Calculated properties

Stillinger-Weber (force field) predicts that Hg$_{4}$ZnS$_{4}$Te [No. 44] has a B$_{0}$ of 67 GPa.

DFT-PBEsol predicts that NaGeSb [No. 156] has a B$_{0}$ of 30 GPa.

GFN1-xTB (tight binding) gives CaZnGa$_{4}$O$_{8}$ [No. 216] a B$_{0}$ of 99 GPa.

DFT (LDA) predicts that CaB$_{2}$GeO$_{6}$ [No. 148] has a B$_{0}$ of 152 GPa.